DFT results

RPBE//r2SCAN+rVV10 predicts that the reaction O-SiMe3* + Sn(NMe2)4 → O-Sn(NMe2)3* + SiMe3(NMe2) (inhibitor's displacement; following O-H* + SiMe3(NMe2) → O-SiMe3* + HNMe2; the grafted Si is bonded to one O of the surface) on OH-terminated α-cristobalite SiO2(101), 4.9 single SiOH/nm² (in-plane supercell area 1.63 nm²) (remark: not checked against measurements; a lower path may exist) has a transition-state energy relative to the adsorbed state of 3.31 eV, a transition-state energy relative to the separated reactants of 3.46 eV and a reverse activation energy from the adsorbed products of 1.16 eV.

r2SCAN+rVV10 gives the etch step (*Si)SiF3 + HF(g) → *SiH + SiF4(g) (HF breaking the last Si-Si back bond; once the site has reacted with 2 HF) on Si(110) with a monolayer of H (one on each outermost Si atom) (A_cell = 1.25 nm²) (remark: this method missed its lab check on barriers) an intrinsic activation barrier (referenced to the adsorbed reactants) of 1.54 eV and a transition-state energy relative to the separated reactants of 1.31 eV.

ωB97M-V//r2SCAN+rVV10 predicts that the etch step (*Ge)2GeF2 + HF(g) + H2O(g) → (*Ge)GeF3 + *GeH + H2O(g) (HF breaking the Ge-Ge back bond, with H2O as the proton's relay; once the site has reacted with 1 HF) on Si0.5Ge0.5(100)-(2×1), with one H on each dimer atom (1.22 nm² slab cell) (remark: r2SCAN+rVV10 missed its lab check on barriers; one random arrangement of the alloy) has a ΔE‡ relative to the adsorbed state of 1.95 eV, a transition-state energy relative to the separated reactants of 0.97 eV and a reverse activation energy from the adsorbed products of 1.46 eV.